Simulation summary

compound & system & method & remark & segregation energy from substitutional solution in the CoSi$_{2}$ bulk (negative when the solute is bound) [eV] \\
\hline
B substituting for Si at the Σ9 (221)[1-10] symmetric tilt grain boundary in fluorite CoSi2 & substituting on the most compressed Si site, one solute atom per 1.27 nm² & r²SCAN & not checked against measurements & -1.06 \\